Computed values

r2SCAN gives PdHfSi (C2/m) a shortest distance from Pd to another atom of 2.438 Å.